Computed values

BCl₂ on the (211) surface of rhodium
functional: rev-vdW-DF2
remark: some starts fell apart, so it may be short-lived
d_min(Cl–Rh), adsorbate Cl to surface Rh: 2.52 Å
d_min(B–Rh), adsorbate B to surface Rh: 2.06 Å
longest Cl-B bond length in the adsorbate: 2.01 Å